First-principles data

| Formula | Symmetry | System | Theory | Remark | Result |
|---|---|---|---|---|---|
| HF attack on a Sc(OH)F(H₂O)-NHSc(OH)₂(H₂O) cluster representing ScN with Sc–N bond rupture in aqueous medium | - | pathway with the entering group first bound to the metal, at 1 M etchant with 3 more explicit waters | ωB97M-V/SMD//B3LYP-D4 | this method missed its lab check; the metal has fewer neighbors than in many solids, so may react far more easily than its film; the metal may hold too few waters; ωB97M-V's barriers on metals are below measured ones; forms with a further bridge, which can be much lower, were left out | ΔE‡_elec(gas) contribution to ΔG‡ (25 °C) 88.2 kJ mol⁻¹; implicit solvation term in ΔG‡ (25 °C) -37.8 kJ mol⁻¹; zero-point vibrational energy (ZPVE) contribution to the Gibbs energy of activation at 25 °C -6.9 kJ mol⁻¹; thermal enthalpy part of the Gibbs energy barrier at 25 °C 0.7 kJ mol⁻¹; entropy correction (-TΔS) to the Gibbs activation energy at 25 °C -2.2 kJ mol⁻¹ |
| nickel disilicide (NiSi₂) | Fm-3m, no. 225 | Cd solute, rich limits from the elemental reference phases or the onset of spontaneous vacancy formation, neglecting secondary compound phases | PBEsol on r2SCAN geometries | not checked against measurements | activation energy for interstitial diffusion at equilibrium under Ni-rich conditions, referenced to the most stable site 6.15 eV; activation energy for interstitial diffusion at equilibrium under Si-rich conditions, referenced to the most stable site 5.47 eV |
| a-InGaZnO (In:Ga:Zn = 3:1:2) | - | 11 O atoms (those within 4 Å of the defect) at an O vacancy (charge +2; the missing O was bonded to 2 In and 1 Zn; nearest metals Zn at 2.2 Å, In at 2.3 Å, In at 2.4 Å, Zn at 2.7 Å and In at 3.0 Å) | r2SCAN | not checked against measurements; a learned potential made the glass; includes a lasting rearrangement of the glass; without the cell's charged background, about 0.2 eV higher per unit of positive charge | mean initial-state O 1s core-level shift (CLS) in binding energy vs. the same atoms without the defect 0.21 eV |
| monoclinic zirconia | - | (Ti_Zr–N_O) defect complex, charge 0, spin 1/2, on the O site with 3 Zr at a mean 2.09 Å, about C1 symmetry, nucleus: Zr with 6 O at 2.03 to 2.28 Å and 1 N at 2.24 Å, 2.24 Å from the atom with the most spin | r2SCAN on HSE06 geometries | this charge is never the stable one | net unpaired spin inside the atomic Voronoi polyhedron -0.009 electrons |
| clean monoclinic HfO₂(-111) surface | - | surface O atom (bonded to 3 Hf, and to Ti of the adsorbate; 1.1 Å below the adsorbate-free surface's top heavy atom) beside the adsorbed product of the step Ti(OiPr)4 → Ti(OiPr)3* + OiPr*, areal coverage of 0.76 per square nanometer | r2SCAN on r2SCAN+rVV10 geometries | the product may have lower forms | Bader effective charge of oxygen in the ground state -1.32 e; QTAIM charge of O in the presence of the core hole, including the hole's charge -0.82 e |
| gas-phase reaction of Ti(CH₃)Cl₃ with CH₃CH(CH₃)OH to form Ti(CH₃CH(CH₃)O)(CH₃)Cl₂ by proton transfer and HCl elimination | - | - | transition-state theory with Eckart tunneling on CCSD(T)//ωB97X-D3(BJ) | the same calculation in ωB97M-V missed its lab check on rates; its basis overbinds saddles with such heavy atoms, so the barrier is probably too low | common logarithm of the high-pressure limiting rate coefficient in cm³ molecule⁻¹ s⁻¹ at 100 °C -16.9; common logarithm of the high-pressure limiting rate coefficient in cm³ molecule⁻¹ s⁻¹ at 200 °C -16.7; common logarithm of the high-pressure limiting rate coefficient in cm³ molecule⁻¹ s⁻¹ at 300 °C -16.5; common logarithm of the high-pressure limiting rate coefficient in cm³ molecule⁻¹ s⁻¹ at 400 °C -16.3 |
| Si–N scission reaction between F⁻ and a water-solvated silicon nitride cluster (Si(NH₂)₃-NH₂) | - | etchant at 1 mol/L, no additional explicit waters, associative path | ωB97M-V/SMD//B3LYP-D4 | this method missed its lab check; the change with temperature is unreliable; with so few waters the barrier may be far off; ωB97M-V's Si-N barriers are far below those from measured etch rates | effective activation Gibbs energy at 80 °C (maximum rise above the lowest preceding minimum, reactants included) 107.4 kJ mol⁻¹; log10 of the Eyring rate constant per bond (s⁻¹) at 80 °C and 1 M etchant -3.0 |
| Si monovacancy near the interface between Si₃N₄ and Si(111) | - | 0.7 Å into the Si from interface 1, at a site bonded to 1 N + 3 Si, Fermi level at the VBM of Si, against Si | r2SCAN | one site in one model; not checked against measurements | formation energy of the -2 charge state 5.36 eV |